DFT results

Pb4AlCu3Ca2 (P-4m2) | optB88-vdW | density of states within about 0.2 eV of the Fermi level 0.363 states/eV per atom
scandium monosilicide (ScSi) (Pnma) | DFT-r2SCAN | density of states within about 0.2 eV of the Fermi level 0.459 states/eV per atom | shear modulus (Hill average) 79.45 GPa | Young's modulus (Hill average) 191.0 GPa | Poisson's ratio (Hill average) 0.202 | longitudinal speed of sound in a polycrystal 7.959 km/s | transverse speed of sound in a polycrystal 4.864 km/s
CrMn2Se4 (P-42m), constrained to the Cu2CrSe4 lattice | r²SCAN+rVV10 | density of states within about 0.2 eV of the Fermi level 0.327 states/eV per atom | spin polarisation near the Fermi level 72.16 % | largest spin moment on one atom 3.980 μB
ZrMnZn3Hg (R3m), +2.4% uniaxial strain along [0001] | DFT-PBEsol | density of states within about 0.2 eV of the Fermi level 0.502 states/eV per atom | spin polarisation near the Fermi level -28.08 % | largest spin moment on one atom 2.756 μB | energy relative to the unstrained cell 2.993 meV/atom | uniaxial stress, positive in tension 2.354 GPa
Hg3Cu7 (C2/m), +3% uniaxial strain along [001], other dimensions held | DFT-r2SCAN | density of states within about 0.2 eV of the Fermi level 0.269 states/eV per atom | uniaxial stress, positive in tension 4.046 GPa
4H-silver, -2% strain applied along the [0001] axis | SCC-DFTB (tight binding) | density of states within about 0.2 eV of the Fermi level 0.345 states/eV per atom | mean Fermi velocity 11.41 10⁵ m/s
hcp Pd (P63/mmc) | DFT-r2SCAN | density of states within about 0.2 eV of the Fermi level 2.252 states/eV per atom | mean Fermi velocity 2.579 10⁵ m/s | energy relative to the bcc structure -8.18 meV/atom
CdI2-type hafnium ditelluride, +1.6% strain applied along the [11-20] axis | rev-vdW-DF2 | density of states within about 0.2 eV of the Fermi level 0.282 states/eV per atom | mean Fermi velocity 4.390 10⁵ m/s | energy relative to the unstrained cell 1.501 meV/atom | uniaxial stress, positive in tension 1.072 GPa
Mn8Ge (I4/mmm), (001) biaxial strain, ε = -1.6% | MS-PBEl | density of states within about 0.2 eV of the Fermi level 1.061 states/eV per atom
MoNb3C4 (I4/mmm) | DFT (LDA) | density of states within about 0.2 eV of the Fermi level 0.418 states/eV per atom
MoGeO2 (P3m1), constrained to the MoSnO2 lattice | r²SCAN+rVV10 | density of states within about 0.2 eV of the Fermi level 0.431 states/eV per atom | mean Fermi velocity 4.964 10⁵ m/s
MoV2Si2 (P4/mbm), constrained to the Ta2MoSi2 lattice | PBEsol+SOC | density of states within about 0.2 eV of the Fermi level 0.969 states/eV per atom
Sn3Ag2Ni2 (Amm2) | DFT (LDA) | density of states within about 0.2 eV of the Fermi level 0.502 states/eV per atom
TiMo4 (C2/m) | TM | density of states within about 0.2 eV of the Fermi level 0.619 states/eV per atom
Ta2PtS4Se2 (C2/m), at a pressure of 3 GPa | DFT (LDA) | density of states within about 0.2 eV of the Fermi level 0.154 states/eV per atom
Ni2Nb (Fd-3m), +1.6% equibiaxial strain in (001), other strain components zero | MN15-L | density of states within about 0.2 eV of the Fermi level 1.751 states/eV per atom
CoIrRu4Si2 (P-4m2) | DFT-HSE06 | density of states within about 0.2 eV of the Fermi level 0.397 states/eV per atom | spin polarisation near the Fermi level 0.74 % | largest spin moment on one atom 1.978 μB
Rh8MoTa (Cmmm), +2% equibiaxial strain in (001), other strain components zero | DFT-HSE06 | density of states within about 0.2 eV of the Fermi level 0.686 states/eV per atom | energy relative to the unstrained cell 20.26 meV/atom | mean in-plane stress, positive in tension 10.91 GPa
NbTa2SiC4 (P3m1) | r²SCAN+rVV10 | density of states within about 0.2 eV of the Fermi level 0.314 states/eV per atom
Ge3Si4C3 (Cm), (100) biaxial strain, ε = +1.5% | DFT-PBEsol | density of states within about 0.2 eV of the Fermi level 0.107 states/eV per atom | energy relative to the unstrained cell 2.674 meV/atom | mean in-plane stress, positive in tension 2.348 GPa
Bi4Sb3Se (Pm) | PBEsol+D3(BJ) | density of states within about 0.2 eV of the Fermi level 0.499 states/eV per atom
CuTi2Sb3 (P-4m2), +1.8% shear strain between [100] and [001] | DFT-PBEsol | density of states within about 0.2 eV of the Fermi level 0.771 states/eV per atom | energy relative to the unstrained cell 0.990 meV/atom | shear stress 0.927 GPa
Pt4Co5Ti (P4/mmm) | WC | density of states within about 0.2 eV of the Fermi level 1.458 states/eV per atom | spin polarisation near the Fermi level -70.91 % | largest spin moment on one atom 1.893 μB
Co3NiGe3Si (R3) | MGGAC | density of states within about 0.2 eV of the Fermi level 0.406 states/eV per atom
MgHgCdTe3 (I4mm), at a pressure of 1 GPa | vdW-DF-C09 | density of states within about 0.2 eV of the Fermi level 0.347 states/eV per atom
SnTa4C2As (P-6m2), (0001) biaxial strain, ε = +1.6% | DFT-r2SCAN | density of states within about 0.2 eV of the Fermi level 0.323 states/eV per atom | energy relative to the unstrained cell 5.806 meV/atom | mean in-plane stress, positive in tension 4.262 GPa
Mo2LaSi2C (P4/mmm) | DFT-r2SCAN | density of states within about 0.2 eV of the Fermi level 0.447 states/eV per atom
Pd6NiBi (P4/mmm), +2% uniaxial strain along [001], other dimensions held | MS-B86bl | density of states within about 0.2 eV of the Fermi level 1.252 states/eV per atom | spin polarisation near the Fermi level -50.67 % | largest spin moment on one atom 1.144 μB
Ni2SnCuIn2 (P-6m2) | DFT-r2SCAN | density of states within about 0.2 eV of the Fermi level 0.550 states/eV per atom
Cu2NiSn (P4/mmm), -4.5% uniaxial strain along [110] | rev-vdW-DF2 | density of states within about 0.2 eV of the Fermi level 0.412 states/eV per atom | mean Fermi velocity 7.400 10⁵ m/s
SbSO (I4/mmm) | SCAN | density of states within about 0.2 eV of the Fermi level 0.063 states/eV per atom
Ti7Pt (Fm-3m) | DFT-PBEsol (remark: doubtful: the average over energy may be far from the value at the Fermi level itself, and can even change the other way) | density of states within about 0.2 eV of the Fermi level 1.682 states/eV per atom